Computed values

[RPBE ΔSCF on r2SCAN+rVV10 geometries] adsorbate-free Co (0001) facet, surface Co atom (bonded to 9 Co, and to O of the adsorbate; 0.1 Å above the adsorbate-free surface's top heavy atom; one of 5 alike) beside the adsorbed product of the step MoO2Cl2 → MoOCl2* + O*, surface coverage 1.19 nm⁻² (remark: its lab check passed, but had no case like this; the product may have lower forms; about the mean of a spin-split line): binding energy offset of the cobalt 2p3/2 photoemission peak from the substrate's own peak = 0.03 eV
[RPBE ΔSCF on r2SCAN+rVV10 geometries] pristine CoSi2(111) terminated by a complete Si–Co–Si triple layer, surface Co atom (bonded to 7 Si, and to Cl of the adsorbate; 0.5 Å below the adsorbate-free surface's top heavy atom) beside reacted HfCl4 (split into Cl3Hf (on Co and Si) and Cl (on Co and Si)), surface coverage 0.91 nm⁻² (remark: its lab check passed, but had no case like this; other products may be lower): binding energy offset of the cobalt 2p3/2 photoemission peak from the substrate's own peak = -0.28 eV